r²SCAN+rVV10 predicts that an R-type MoS₂ homobilayer midway between the AbA BcB and AbA CaC registries (1 GPa pressure applied perpendicular to the layers, first letter is the lowest site, anion sites in capitals) (remark: not checked against measurements) has an energy (enthalpy) relative to AbA BcB stacking of 20.11 meV per unit cell and an interlayer spacing between the facing atomic planes of 3.093 Å.

harmonic transition-state theory on r²SCAN+rVV10//rev-vdW-DF2 gives the surface reaction CH₃CCHCCH₃_ads → CH₃CCHCCH₂_ads + H_ads on CoSi(100), Co/Si termination (remark: the same calculation in rev-vdW-DF2 missed its lab check on barriers; the slab's lower magnetic state isn't used) a log10 of the forward rate constant in s⁻¹ (200 °C) of 10.5, a log10 of the forward rate constant in s⁻¹ (300 °C) of 11.1, a log10 of the forward rate constant in s⁻¹ (400 °C) of 11.5 and a log10 of the backward rate constant in s⁻¹ (300 °C, per site at unit coverages) of 7.3.

rev-vdW-DF2 predicts that solid Nb(C5H15N2Si)2(NHtBu)(NtBu) (C5H15N2Si has SMILES CN(C)[N-][Si](C)(C)C) (ordered model of a disordered molecular solid, P21/c symmetry, primitive-cell Z = 4) has a mean Nb-N bond length of 2.104 Å, a shortest intermolecular H-H contact of 2.13 Å, a shortest intermolecular C-H contact of 2.81 Å and a shortest intermolecular C-C contact of 3.48 Å.

PBEsol on rescaled r²SCAN geometries predicts that a freestanding 0.99 nm thick membrane with (001) surface orientation, made of Ru₂Si [Pnma] ([100] transport at 300 K, 16 atomic layers, two Si-terminated surfaces with an as-cut outer Si–Ru interlayer distance of 0.24 Å) (remark: not checked against measurements) has a ballistic conductance per width of 5.61 G₀/nm, a ballistic conductance per cross-sectional area of 0.442 ×10¹⁵ S/m², a ratio to the bulk's ballistic conductance per area of 0.858 and a ratio to the bulk's conductivity (at the same constant relaxation time) of 0.676.

r²SCAN ΔSCF on HSE06 geometries predicts that a Si atom (bonded to 1 H at 1.47 Å, 1 O at 1.66 Å and 2 Si at 2.37 to 2.38 Å; bonded to the added H; 2.6 Å into the Si from the interface) at a regular Si-Si bond with added H and OH (charge 0; 0.6 Å into the Si from the interface) in a stack of SiO₂/Si(001) (model 2) (remark: atoms' shifts narrowly missed their lab check; one small model of the interface; the frozen core made Si's shifts 12% too large in test molecules) has a core-level Si 2p binding-energy shift (relative to the same atom without the defect) of 0.00 eV.

CCSD(T)//ωB97X-D3(BJ) predicts that the gas-phase dissociative electron attachment e⁻ + InMe(AsH3) → In(AsH3) + CH3⁻ (remark: not checked against measurements) has a thermochemical threshold energy at 0 K of 2.27 eV.

HSE06+rVV10 on r²SCAN+rVV10 geometries gives single niobium adatom on suspended monolayer TiS₂ (1T polytype) without defects (remark: not checked against measurements; a trap on the path costs more to leave) a barrier to pass through the sheet from where it lands of 0.98 eV.

r2SCAN meta-GGA predicts that an In atom (bonded to 6 O at 2.15 to 2.27 Å) in amorphous In-Zn mixed oxide with a molar In-to-Zn ratio of 5:1 (defect-free, melt-quenched sample 2) (remark: such values missed their lab check, which had only other elements; a learned potential made the glass) has a quadrupole coupling C_Q of ¹¹⁵In of 142 MHz and a field-gradient asymmetry η of 0.45.

scalar-relativistic r²SCAN gives a pair of neutral Be and In atoms in vacuum (lowest-energy state found, separate α and β spatial orbitals) an expectation value of S² (0.4 Å apart) of 0.76, an expectation value of S² (0.45 Å apart) of 0.76, an expectation value of S² (0.5 Å apart) of 0.76, an expectation value of S² (0.6 Å apart) of 3.76, an expectation value of S² (0.7 Å apart) of 3.76 and an expectation value of S² (0.8 Å apart) of 3.75.

DD-PBE0 on HSE06 geometries predicts that a nearest-neighbor Au_{Si}–Fᵢ pair in Si-I (charge +1, spin 1/2, about Cs symmetry, nucleus: F with 1 Si at 1.62 Å, part of the defect, 3.19 Å from the atom with the most spin) has a net spin on the atom (in its Voronoi cell) of 0.013 electrons.

r²SCAN+rVV10 on rev-vdW-DF2 geometries predicts that an ordered monolayer of the alkyne C20H38 (Ge-H* + R-C≡CH → Ge-CH=CHR*, R = octadecyl) on H/Ge(100)-(2×1) (1 H on each dimer atom) (coverage 3.13 molecules nm⁻², 1 per surface cell) (remark: this kind of calculation missed its lab check; such changes were mostly too negative) has a change in work function on coating (the step in the vacuum level, with no band bending) of -0.78 eV.

LAK on r²SCAN geometries predicts that an In atom (bonded to 6 O; 3.75 Å from the defect) at an O vacancy holding one H (charge -1; as H on metal; the missing O was bonded to 3 In and 1 Zn; nearest metals Ga at 1.6 Å, In at 1.7 Å, In at 2.4 Å, Zn at 3.0 Å and In at 3.6 Å) in amorphous In-Ga-Zn oxide (In:Ga:Zn = 2:1:1) (remark: such values missed their lab check, which had only other elements; a learned potential made the glass; metals trap two of the electrons, and in HSE06 such forms are almost never as stable as charge +1; the sign means little, as η is near 1) has a quadrupole coupling C_Q of ¹¹⁵In of 140 MHz.

DD-RSH-CAM gives the Ta_{Ge} defect in α-GeSe a distance from the Ta atom to its nearest neighbour, Se (charge +3) of 2.37 Å, a displacement of the Ta atom from the lattice site (charge +3) of 2.21 Å, a distance from the Ta atom to its nearest neighbour, Se (charge +2) of 2.61 Å, a displacement of the Ta atom from the lattice site (charge +2) of 0.55 Å, a distance from the Ta atom to its nearest neighbour, Se (charge +1) of 2.60 Å and a displacement of the Ta atom from the lattice site (charge +1) of 0.60 Å.

LC-ωPBE-D3(BJ)/SMD//B3LYP-D4 predicts that Ge–Ge bond scission by HF₂⁻ in water for the germanium model cluster GeH(OH)₂–GeH₃ (3 additional explicit water molecules, 1 M etchant, associative mechanism) (remark: this method missed its lab check; ωB97M-V's barriers for Ge and SiGe are far above those from measured etch rates) has a Gibbs energy barrier at 25 °C (largest rise from the reactants or any minimum reached first) of 142.3 kJ/mol and a log10 of the Eyring rate per bond in s⁻¹ (25 °C, 1 mol/L of etchant) of -12.1.

harmonic transition-state theory on rev-vdW-DF2 gives OC(O)CC(O)CF₂O* → CF₂C(O)CC(O)O* + O* on Cu(111) (remark: this method missed its lab check on barriers) a log10 of the forward rate constant in s⁻¹ (200 °C) of -1.2, a log10 of the forward rate constant in s⁻¹ (300 °C) of 1.3, a log10 of the forward rate constant in s⁻¹ (400 °C) of 3.1 and a log10 of the backward rate constant in s⁻¹ (300 °C, per site at unit coverages) of 10.7.

rev-vdW-DF2 predicts that the reaction Mo(Cp)* → Mo* + (Cp)* on Mo(110) precovered with 10.7 O per nm² (surface cell area 1.12 nm²) (remark: this method missed its lab check on clean surfaces' barriers; the layer rearranges into a higher form than its reference, and a lower one may exist; the layer has a lower arrangement that the search missed; the saddle has no imaginary mode on a rigid slab; DFT didn't follow the whole path) has a reverse activation barrier from the separately adsorbed products of 1.72 eV.

r²SCAN+rVV10//rev-vdW-DF2 gives the reaction BCl2* → BCl* + Cl* on Ni(111) (remark: not checked against measurements) a reaction energy (each species adsorbed separately) of -1.01 eV.

r²SCAN+rVV10//rev-vdW-DF2 gives AlClI2 adsorbed on Al/Ni-terminated NiAl(110) (remark: the same calculation in rev-vdW-DF2 missed its lab check on binding energies; a pose with a barely broken bond is lower; some starts fell apart, so it may be short-lived) a harmonic free energy of adsorption at 10 Pa (200 °C) of -0.75 eV, a harmonic free energy of adsorption at 10 Pa (300 °C) of -0.49 eV and a harmonic free energy of adsorption at 10 Pa (400 °C) of -0.23 eV.

rev-vdW-DF2 gives cyclo[C(CH₂CH₃)(Si)CHCHCHCH]* on Ru/Si-terminated CsCl-type RuSi(110) (remark: this method missed its lab check) a formation energy (against CH4(g), SiH4(g) and H2(g)) of 5.82 eV.

r²SCAN+rVV10 predicts that a substrate-free brookite-type TiO₂ film ((100) orientation, 6 cation layers) (orientation given for a 9.2 × 5.4 × 5.1 Å bulk cell, each surface carrying 3 adsorbed H₂O per 28 Å²) (remark: not checked against measurements; some molecules are loosely bound and turn easily; sensitive to the arrangement of H; the k-mesh can miss a band edge) has an electron affinity (from the bulk band edge, mean of both faces) of 4.13 eV.

LAK on r²SCAN geometries gives an O atom (bonded to 2 Ga and 2 Zn; 3.97 Å from the defect) at an O vacancy (charge +2; the missing O was bonded to 4 In; nearest metals In at 2.4 Å, In at 2.6 Å, In at 2.6 Å, In at 2.7 Å and Ga at 3.8 Å) in amorphous In-Ga-Zn oxide (In:Ga:Zn = 3:2:1) (remark: such values missed their lab check; a learned potential made the glass) a quadrupole coupling C_Q of ¹⁷O of -2.45 MHz.

transition-state theory on optB88-vdW//r²SCAN+rVV10 gives the reaction O-H* + Ru(tmm)(CO)3 → O-Ru(CO)3(tmm·H)* (Ru(tmm)(CO)3 = tricarbonyl(trimethylenemethane)ruthenium) at a full inhibitor layer of acetic acid (bound by AcOH + OH* → C2H3O2* + H2O; 5.7 per nm²), less one molecule per cell, on OH-terminated wz-CoO(0001), 5.7 bridge-bonded OH per nm², a model for cobalt's native oxide (A = 1.40 nm², P = 10 Pa) (remark: not checked against measurements; a higher saddle may lie on the way; an unconfirmed saddle; other bonds change too; this method nearly closes the oxide's gap; with estimated vibrations) a log10 of the reverse rate constant in s⁻¹ (250 °C) of -3.7.

r2SCAN meta-GGA gives 3C-SiC [F4̄3m] an on-site force constant of C (in any direction) of 25.4 eV/Å².

HSE06 ΔSCF on r²SCAN+rVV10 geometries predicts that a surface Zn atom (bonded to 3 O, and to Cl of the adsorbate; 1.7 Å below the adsorbate-free surface's top heavy atom) beside intact adsorbed Si2Cl6 on pristine surface of amorphous InGaZnO₄ (areal coverage of 0.86 per square nanometer) (remark: its lab check passed, but had no case like this; one small patch, and a learned potential made the glass; at best metastable, as a reacted form is lower) has a core-level Zn 2p3/2 binding-energy shift (relative to the substrate's own line) of 0.48 eV.